Calculated properties

rev-vdW-DF2 gives AlCl3 adsorbed on Al-terminated Al3Ta(110) precovered with 17.2 Al per nm² (1.4 nm² cell) a shortest bond from adsorbate Al to surface Al of 2.75 Å, a shortest Cl-Al distance (adsorbate Cl, surface Al) of 2.40 Å and a longest aluminum-chlorine bond length in the adsorbate of 2.33 Å.
rev-vdW-DF2 predicts that adsorbed Al(Me-amd)(C2H5)2 on the aluminum-terminated (100) face of NiAl (Me-amd: N,N'-dimethylacetamidinate) (remark: a bond is so stretched that an adsorbate may be little more than its pieces) has a shortest bond from adsorbate Al to surface Al of 2.54 Å, a shortest C-Al distance (adsorbate C, surface Al) of 2.08 Å, a shortest N-Al distance (adsorbate N, surface Al) of 2.00 Å, an Al–C bond distance in the adsorbate of 1.99 Å, a r(C–C) within the adsorbate of 1.53 Å and a longest carbon-nitrogen bond length in the adsorbate of 1.54 Å.
rev-vdW-DF2 gives Al(dmap)Cl adsorbed on Al-terminated Ni2Al3(10-11) (dmap: 1-dimethylamino-2-propoxide) a shortest bond from adsorbate Al to surface Al of 2.51 Å, a shortest O-Al distance (adsorbate O, surface Al) of 1.93 Å, a longest C–C bond in the adsorbed species of 1.53 Å, an Al–O bond distance in the adsorbate of 1.87 Å, a C–O bond distance in the adsorbate of 1.45 Å and an Al–N bond distance in the adsorbate of 2.08 Å.